[r²SCAN] Ca3Cu4Si4 (Immm, No. 71): ΔHf = -0.4 eV atom⁻¹
[r2SCAN+U] FeTiO3 (P-1): ΔHf = -2.6 eV atom⁻¹; vs experiment: FeTiO3 (ilmenite, R-3): formation enthalpy -288.5 kcal/mol
[r²SCAN] Ni5Zn2Ge (I4/mmm, No. 139): ΔHf = -0.2 eV atom⁻¹
[GGA-PBEsol] Ba2Sr3Pd (Cmcm, No. 63): ΔHf = -0.2 eV atom⁻¹